Simulation summary

indium–rhenium neutral-atom pair in isolation, lowest electronic state found, spin-unrestricted by scalar-relativistic PBE0 (remark: unlike r2SCAN's) → net number of unpaired electrons at 0.9 Å 0.00
vanadium–copper neutral-atom pair in isolation, lowest electronic state found, spin-unrestricted by scalar-relativistic MP2 (remark: unlike r2SCAN's) → net number of unpaired electrons at 0.5 Å 0.00
beryllium–barium neutral-atom pair in isolation, lowest electronic state found, spin-unrestricted by scalar-relativistic r²SCAN (remark: spin-contaminated, so the true ground state's may differ) → net number of unpaired electrons at 0.5 Å 2, net number of unpaired electrons at 1.5 Å 2, net number of unpaired electrons at 1.6 Å 2
titanium–gallium neutral-atom pair in isolation, lowest electronic state found, spin-unrestricted by scalar-relativistic LDA (remark: unlike r2SCAN's) → net number of unpaired electrons at 0.25 Å 1, net number of unpaired electrons at 0.3 Å 1, net number of unpaired electrons at 0.35 Å 1, net number of unpaired electrons at 1.8 Å 1